Formula	Symmetry	Case	Method	Remark	Formation energy per atom [eV/atom]	expt.
H₆HfPb	R3̄m, rhombohedral	-	GGA-PBEsol	doubtful: it includes the strain energy of another functional's geometry	0.00	-
Ga4PAs2Sb	Pm	-	GGA-PBEsol	-	-0.24	-
CoGe₂	Cmce, orthorhombic	-	GGA-PBEsol	-	-0.25	-
NbTi	Pmmn, orthorhombic	-	GGA-PBE	doubtful: it includes the strain energy of another functional's geometry	0.11	-
Ca3GaN3	P4/mmm	-	MACE-MPA-0 (machine-learned potential)	-	-0.74	-
CdNb	Pmma, orthorhombic	-	GGA-PBE	-	0.23	-
Cd₄NiO₅	R3̄m, rhombohedral	-	PBE+U	-	-1.30	-
AuCuSi₄Zr₂	P4̄m2, tetragonal	-	r²SCAN	doubtful: it includes the strain energy of another functional's geometry	-0.49	-
B₃N₄Sb	P6̄m2, hexagonal	-	DFT-LDA	doubtful: it includes the strain energy of another functional's geometry	0.87	-
CaNi3Ti4O12	Im-3	-	PBE+U	-	-2.79	-
CdPTe3	R-3	-	rev-vdW-DF2	-	-0.05	-
Hf₃MoN₆Ti₂	Pm, monoclinic	-	r²SCAN	doubtful: it includes the strain energy of another functional's geometry	-1.71	-
InSc3O6	Cm	-	RPBE	doubtful: it includes the strain energy of another functional's geometry	-2.80	-
AlC₂V	P3m1, trigonal	-	DFT-LDA	doubtful: it includes the strain energy of another functional's geometry	0.18	-
AlGa₅N₆	P31m, trigonal	-	DFT-LDA	doubtful: it includes the strain energy of another functional's geometry	-0.92	-
cubic BaO₃Ti	-	starting from the Pm-3m structure	SevenNet-0 (machine-learned potential)	-	-3.13	BaO3Ti (P4mm): formation enthalpy -394.8 kcal/mol, or -3.424 eV/atom
HfO₆PbTi₂	P4/mmm, tetragonal	-	GGA-PBEsol	doubtful: it includes the strain energy of another functional's geometry	-2.46	-
Re₃S₄Te₄W	R3m, rhombohedral	-	r2SCAN+SOC	doubtful: it includes the strain energy of another functional's geometry	-0.45	-
Ba₂Mn₄O₁₁Y₂	Cmmm, orthorhombic	-	PBE+U	-	-2.77	-
GeSSe₂Sn₂	P3m1, trigonal	-	PET-OMAD-S (machine-learned potential)	-	-0.37	-
CNbTi	P3m1, trigonal	-	DFT-LDA	doubtful: it includes the strain energy of another functional's geometry	-0.57	-
ZnO	P4/mmm	-	rev-vdW-DF2	-	-1.15	ZnO (P63mc): formation enthalpy -348.28 kJ/mol (298.15 K)
BaO₉Sr₂Zr₃	P3̄m1, trigonal	-	r²SCAN	-	-3.61	-
CuO₆Sn₂Zn	R3, rhombohedral	-	PBE+D3	-	-1.23	-
C₂Ca₃Hf₃Pb₂	P4̄m2, tetragonal	-	WC	doubtful: it includes the strain energy of another functional's geometry	-0.29	-
CMoSiTa	R3m, rhombohedral	-	GGA-PBEsol	-	-0.28	-
ordered Zn₀.₅Mg₀.₅O	P4/nmm, tetragonal	-	MACE-MPA-0 (machine-learned potential)	-	-1.98	-
ordered Mg₀.₅Zn₀.₅S₀.₅Se₀.₅	R3m, rhombohedral	-	rSCAN	doubtful: it includes the strain energy of another functional's geometry	-1.25	-
CoFe₇MnNi₅	P4mm, tetragonal	-	GGA-PBEsol	doubtful	-0.02	-
ordered Ga₀.₅Al₀.₅N	R3m, rhombohedral	R3m site ordering, fraction of unlike pairs = 25%	GGA-PBEsol	-	-1.01	-
Sr2NiWO6	I4/m	-	GGA-PBE	-	-2.32	-
CsScF4	I-4m2	-	GGA-PBEsol	-	-3.46	-